Calculated properties

At the an optimally tuned hybrid with spin-orbit coupling level, K3Cu3Se2S (Cmcm) shows a calculated bandgap energy of 2.32 eV.
According to HSE06, LaCuTe2 (P2_1/c) has a calculated bandgap energy of 1.26 eV.
According to HSE06, Cd2SnF6 (P-31m) has a calculated bandgap energy of 3.51 eV.
According to r2SCAN, ZnF2 (I-42d) has a calculated bandgap energy of 4.89 eV. Experimentally, ZnF2 (P42/mnm) has a band gap of 7.0 eV.
According to HSE06, BeZnPoTe (Pmn2_1) has a calculated bandgap energy of 1.91 eV.
At the HSE06 level, rhombohedral GeTe shows a calculated bandgap energy of 0.75 eV. Experiment gives it an optical gap of 0.8 eV (crystalline, approximate absorption edge, probably Burstein-shifted above the true gap).
At the r2SCAN level, KThPt2 (Pmmn) shows a calculated bandgap energy of 0.00 eV.
According to r2SCAN, TlThN (P4/nmm) has a calculated bandgap energy of 0.00 eV.